First-principles data

* CuGaGeS4 [I-4]: r2SCAN, of the electrons alone, at long wavelengths refractive index anisotropy (Δn) 0.058, optical index n 2.656
* PrKTe4 [No. 125]: r2SCAN meta-GGA r2SCAN high-frequency relative permittivity 8.53
* Sc2SiSe [No. 63]: r2SCAN+rVV10 ΔEf -1.40 eV/atom
* Nb3Se2 [No. 139]: vdW-DF-cx net spin moment 0.00 μB/atom
* Al4Ta2C5 [No. 166]: r2SCAN+rVV10 average volume per atom 11.2 A^3/atom
* AgSe2 [No. 205]: HSE06 hybrid DFT computed band-gap energy 0.00 eV
* layered NbLiO2: HSE06 hybrid DFT computed direct band gap 2.41 eV, bandgap calculated with spin–orbit coupling (SOC) 2.34 eV
* SnCoFe4 [No. 123]: r2SCAN meta-GGA ΔEf 0.11 eV/atom